[DD-r²SCAN] low quartz (SiO₂), silicon vacancy (V_{Si}), net spin moment: 1 μB for charge -1, 0 μB for charge -2, metastable defect configuration for charge -2 (remark: one charge is never the lowest (negative U); such values missed their lab check): structural relaxation energy of the q = -1 state from the atomic positions of the q = -2 state = 1.52 eV, structural relaxation energy of the q = -2 state from the atomic positions of the q = -1 state = 1.43 eV
[DD-r²SCAN] Si, complex of carbon at a substitutional site and arsenic at a substitutional site (C_{Si}–As_{Si}), total magnetic moment 0 μB for q = +1 and 1 μB for q = 0 (remark: the pair isn't bound at some charges; from an extrapolated curve; such values missed their lab check): structural relaxation energy of the q = 0 state from the atomic positions of the q = +1 state = 0.54 eV, Huang–Rhys factor S for relaxation in charge state 0 from the geometry of charge state +1 = 26
[HISS] monoclinic HfO₂, titanium at an interstitial site (Tiᵢ), total magnetic moment 1 μB for q = -1 and 0 μB for q = -2 (remark: such values missed their lab check): structural relaxation energy of the q = -1 state from the atomic positions of the q = -2 state = 0.77 eV, Huang–Rhys factor S for relaxation in charge state -1 from the geometry of charge state -2 = 24, effective phonon frequency ħΩ for charge state -1 in the -1/-2 configuration coordinate diagram = 24 meV, structural relaxation energy of the q = -2 state from the atomic positions of the q = -1 state = 0.73 eV, Huang–Rhys factor S for relaxation in charge state -2 from the geometry of charge state -1 = 23, effective phonon frequency ħΩ for charge state -2 in the -1/-2 configuration coordinate diagram = 23 meV
[hybrid DFT (HSE06)] monoclinic Ga₂O₃, carbon at an interstitial site (Cᵢ), net spin moment: 1 μB for charge +3, 0 μB for charge +2, metastable defect configuration for charge +3 (remark: one charge is never the lowest (negative U); such values missed their lab check): structural relaxation energy of the q = +3 state from the atomic positions of the q = +2 state = 1.62 eV, structural relaxation energy of the q = +2 state from the atomic positions of the q = +3 state = 2.34 eV
[HISS] 4H-SiC, complex of a carbon vacancy and a boron atom occupying a silicon lattice site (V_{C}–B_{Si}), hexagonal C site plus cubic (k) Si site, M(q = 0) = 1 μ_B, M(q = -1) = 0 μ_B (remark: such values missed their lab check): structural relaxation energy of the q = 0 state from the atomic positions of the q = -1 state = 0.58 eV, Huang–Rhys factor S for relaxation in charge state 0 from the geometry of charge state -1 = 15, effective phonon frequency ħΩ for charge state 0 in the 0/-1 configuration coordinate diagram = 35 meV, structural relaxation energy of the q = -1 state from the atomic positions of the q = 0 state = 0.42 eV, Huang–Rhys factor S for relaxation in charge state -1 from the geometry of charge state 0 = 10, effective phonon frequency ħΩ for charge state -1 in the 0/-1 configuration coordinate diagram = 36 meV
[HISS] ZnO, rhodium atom occupying a zinc lattice site (Rh_{Zn}), total magnetic moment 2 μB for q = +1 and 3 μB for q = 0 (remark: a lower electronic state was found; such values missed their lab check): structural relaxation energy of the q = +1 state from the atomic positions of the q = 0 state = 1.45 eV, structural relaxation energy of the q = 0 state from the atomic positions of the q = +1 state = 2.37 eV
[DFT (r2SCAN)] ZnGaInO₄ (space group P2/m, No. 10), complex of hydrogen at an interstitial site and a tungsten atom occupying an indium lattice site (Hᵢ–W_{In}), cation-ordered structure, In site coordinated by 6 O, average distance 2.19 Å, total magnetic moment 1 μB for q = +3 and 2 μB for q = +2 (remark: the pair isn't bound at some charges; from an extrapolated curve; such values missed their lab check): structural relaxation energy of the q = +2 state from the atomic positions of the q = +3 state = 0.67 eV, Huang–Rhys factor S for relaxation in charge state +2 from the geometry of charge state +3 = 15
[HISS] beta-Si₃N₄ (space group P6₃/m, No. 176), platinum atom occupying a silicon lattice site (Pt_{Si}), total magnetic moment 1 μB for q = -3 and 0 μB for q = -4 (remark: an unsure charge correction; such values missed their lab check): structural relaxation energy of the q = -3 state from the atomic positions of the q = -4 state = 1.32 eV, Huang–Rhys factor S for relaxation in charge state -3 from the geometry of charge state -4 = 48, effective phonon frequency ħΩ for charge state -3 in the -3/-4 configuration coordinate diagram = 24 meV, structural relaxation energy of the q = -4 state from the atomic positions of the q = -3 state = 1.16 eV, Huang–Rhys factor S for relaxation in charge state -4 from the geometry of charge state -3 = 46, effective phonon frequency ħΩ for charge state -4 in the -3/-4 configuration coordinate diagram = 22 meV
[hybrid DFT (HSE06)] alpha-Al₂O₃, calcium atom occupying an aluminum lattice site (Ca_{Al}), total magnetic moment 1 μB for q = 0 and 0 μB for q = -1 (remark: from an extrapolated curve; such values missed their lab check): structural relaxation energy of the q = 0 state from the atomic positions of the q = -1 state = 1.12 eV, Huang–Rhys factor S for relaxation in charge state 0 from the geometry of charge state -1 = 17
[DD-r²SCAN] A-La₂O₃, hydrogen at an interstitial site (Hᵢ), net spin moment: 1 μB for charge 0, 0 μB for charge -1, metastable defect configuration for charge 0 (remark: one charge is never the lowest (negative U); such values missed their lab check): structural relaxation energy of the q = 0 state from the atomic positions of the q = -1 state = 1.22 eV, Huang–Rhys factor S for relaxation in charge state 0 from the geometry of charge state -1 = 39, effective phonon frequency ħΩ for charge state 0 in the 0/-1 configuration coordinate diagram = 26 meV, structural relaxation energy of the q = -1 state from the atomic positions of the q = 0 state = 1.33 eV, Huang–Rhys factor S for relaxation in charge state -1 from the geometry of charge state 0 = 42, effective phonon frequency ħΩ for charge state -1 in the 0/-1 configuration coordinate diagram = 28 meV
[DFT (r2SCAN)] wurtzite AlN (space group P63mc), Y on Al's site next to a vacancy of Al, net spin 1 μB at charge -2 and 0 μB at charge -3, in a metastable form at charge -3 (remark: such values missed their lab check): structural relaxation energy of the q = -2 state from the atomic positions of the q = -3 state = 0.83 eV, Huang–Rhys factor S for relaxation in charge state -2 from the geometry of charge state -3 = 15, effective phonon frequency ħΩ for charge state -2 in the -2/-3 configuration coordinate diagram = 46 meV, structural relaxation energy of the q = -3 state from the atomic positions of the q = -2 state = 0.85 eV, Huang–Rhys factor S for relaxation in charge state -3 from the geometry of charge state -2 = 18, effective phonon frequency ħΩ for charge state -3 in the -2/-3 configuration coordinate diagram = 39 meV
[hybrid DFT (HSE06)] zinc blende SiGe (space group F-43m, No. 216), nickel atom occupying a silicon lattice site (Ni_{Si}), ordered compound, not a random alloy, M_tot(q = -1) = 1 μB, M_tot(q = -2) = 2 μB (remark: the spin is unsure; such values missed their lab check): structural relaxation energy of the q = -1 state from the atomic positions of the q = -2 state = 0.11 eV, Huang–Rhys factor S for relaxation in charge state -1 from the geometry of charge state -2 = 7.7, effective phonon frequency ħΩ for charge state -1 in the -1/-2 configuration coordinate diagram = 14 meV, structural relaxation energy of the q = -2 state from the atomic positions of the q = -1 state = 0.11 eV, Huang–Rhys factor S for relaxation in charge state -2 from the geometry of charge state -1 = 8.2, effective phonon frequency ħΩ for charge state -2 in the -1/-2 configuration coordinate diagram = 13 meV
[hybrid DFT (HSE06)] Ge, monovacancy (V_{Ge}), total magnetic moment 2 μB for q = -2 and 1 μB for q = -3 (remark: the spin is unsure; such values missed their lab check): structural relaxation energy of the q = -2 state from the atomic positions of the q = -3 state = 0.05 eV, Huang–Rhys factor S for relaxation in charge state -2 from the geometry of charge state -3 = 6.0, effective phonon frequency ħΩ for charge state -2 in the -2/-3 configuration coordinate diagram = 8 meV, structural relaxation energy of the q = -3 state from the atomic positions of the q = -2 state = 0.07 eV, Huang–Rhys factor S for relaxation in charge state -3 from the geometry of charge state -2 = 5.9, effective phonon frequency ħΩ for charge state -3 in the -2/-3 configuration coordinate diagram = 11 meV
[HISS] baddeleyite (ZrO₂), rhodium atom occupying a zirconium lattice site (Rh_{Zr}), total magnetic moment 1 μB for q = -2 and 0 μB for q = -3 (remark: one charge is never the lowest (negative U); such values missed their lab check): structural relaxation energy of the q = -2 state from the atomic positions of the q = -3 state = 0.99 eV, Huang–Rhys factor S for relaxation in charge state -2 from the geometry of charge state -3 = 25, effective phonon frequency ħΩ for charge state -2 in the -2/-3 configuration coordinate diagram = 33 meV, structural relaxation energy of the q = -3 state from the atomic positions of the q = -2 state = 0.94 eV, Huang–Rhys factor S for relaxation in charge state -3 from the geometry of charge state -2 = 24, effective phonon frequency ħΩ for charge state -3 in the -2/-3 configuration coordinate diagram = 32 meV
[DD-r²SCAN] C (space group Fd-3m, No. 227), mercury at a substitutional site (Hg_{C}), total magnetic moment 2 μB for q = 0 and 1 μB for q = -1 (remark: the spin is unsure; such values missed their lab check): structural relaxation energy of the q = 0 state from the atomic positions of the q = -1 state = 0.14 eV, Huang–Rhys factor S for relaxation in charge state 0 from the geometry of charge state -1 = 3.8, effective phonon frequency ħΩ for charge state 0 in the 0/-1 configuration coordinate diagram = 38 meV, structural relaxation energy of the q = -1 state from the atomic positions of the q = 0 state = 0.14 eV, Huang–Rhys factor S for relaxation in charge state -1 from the geometry of charge state 0 = 3.7, effective phonon frequency ħΩ for charge state -1 in the 0/-1 configuration coordinate diagram = 38 meV
[DD-r²SCAN] ZrHfO₄ (space group Pc, No. 7), platinum atom occupying a hafnium lattice site (Pt_{Hf}), net spin moment: 1 μB for charge -1, 0 μB for charge -2, metastable defect configuration for charge -1 (remark: such values missed their lab check): structural relaxation energy of the q = -1 state from the atomic positions of the q = -2 state = 1.10 eV, Huang–Rhys factor S for relaxation in charge state -1 from the geometry of charge state -2 = 30, effective phonon frequency ħΩ for charge state -1 in the -1/-2 configuration coordinate diagram = 31 meV, structural relaxation energy of the q = -2 state from the atomic positions of the q = -1 state = 1.33 eV, Huang–Rhys factor S for relaxation in charge state -2 from the geometry of charge state -1 = 37, effective phonon frequency ħΩ for charge state -2 in the -1/-2 configuration coordinate diagram = 31 meV
[DD-r²SCAN] GaN, lead atom occupying a gallium lattice site (Pb_{Ga}), total magnetic moment 1 μB for q = 0 and 0 μB for q = -1 (remark: such values missed their lab check): structural relaxation energy of the q = 0 state from the atomic positions of the q = -1 state = 0.69 eV, Huang–Rhys factor S for relaxation in charge state 0 from the geometry of charge state -1 = 14, effective phonon frequency ħΩ for charge state 0 in the 0/-1 configuration coordinate diagram = 43 meV, structural relaxation energy of the q = -1 state from the atomic positions of the q = 0 state = 0.59 eV, Huang–Rhys factor S for relaxation in charge state -1 from the geometry of charge state 0 = 13, effective phonon frequency ħΩ for charge state -1 in the 0/-1 configuration coordinate diagram = 37 meV